Computed values

Si: silicon with 1 B and 1 P added, and 4 Si removed, structure a7f9a9 by PBEsol -> energy from the start -0.58 eV